| Crystal | Symmetry | Functional | Calculated minimum vertical band gap [eV] |
|---|---|---|---|
| rocksalt NaH | - | PBE0@PBE | 6.531 |
| YSc2InN4 | I4/mmm, No. 139 | HSEsol | 1.715 |